{"compound": "CSi", "space_group": "P6₃mc, No. 186", "system": "interstitial helium atom at a (0001) triple Shockley fault (3SSF) with (5,3) stacking, 4H stacking, Zhdanov indices ordered towards the Si face, total charge 0 e", "method": "HSE06 on r2SCAN geometries (VASP)", "remark": "not checked against measurements", "minimum segregation energy over sites in or beside the fault (negative for attraction) [eV]": -0.003}
{"compound": "Ru", "space_group": "P6₃/mmc, No. 194", "system": "Mn_Ru at the (101̄2) CTB", "method": "r2SCAN", "remark": "not checked against measurements; this method probably overstates the magnetism", "segregation energy at the smaller site in the fault plane (negative = bound) [eV]": -0.354}
{"compound": "Cu", "space_group": "Fm-3m", "system": "La on Cu's site at the top of the slip by 1/2[1-10] on (110)", "method": "RPBE on r2SCAN geometries", "remark": "not checked against measurements; the reference site may not be converged", "E_seg at the site nearest the fault plane, negative for binding [eV]": -0.872}
{"compound": "AlN", "space_group": "P6₃mc, No. 186", "system": "substitutional Ti solute on the Al site at the (0001) growth fault (I1), defect charge of +1", "method": "HSE06 on r2SCAN geometries", "remark": "not checked against measurements", "dopant segregation energy at the site closest to the fault plane, taken from the side of the polar fault with the lower dopant energy, negative values meaning segregation is favored [eV]": 0.057, "minimum segregation energy over sites near the planar fault, for the side of the polar fault on which the defect has the lower energy, negative if bound to the fault [eV]": 0.009}
{"compound": "GaN", "space_group": "P63mc", "system": "P on N's site at the prismatic stacking fault on (11-20), with a shift of 1/2[1-101], charge 0", "method": "HSE06 on r2SCAN geometries", "remark": "not checked against measurements", "E_seg at the site nearest the fault plane, negative for binding [eV]": -0.214}
{"compound": "Mo", "space_group": "Im-3m", "system": "Fe on Mo's site at the top of the slip by 1/2[11-1] on (112)", "method": "r2SCAN", "remark": "not checked against measurements", "E_seg at the site nearest the fault plane, negative for binding [eV]": -0.425}
{"compound": "Ge in place of one Co atom 0.1 Å below the Co/Si-terminated CoSi(100) surface", "method": "rev-vdW-DF2", "remark": "this method missed its lab check on pure metals", "solute segregation energy (zero at the corresponding site 4.3 Å deep, negative where this site is more stable) [eV]": -3.16}
{"compound": "Rh", "space_group": "Fm-3m", "system": "Ga on Rh's site at the intrinsic stacking fault on (111)", "method": "r2SCAN", "remark": "not checked against measurements", "E_seg at the site nearest the fault plane, negative for binding [eV]": -0.138}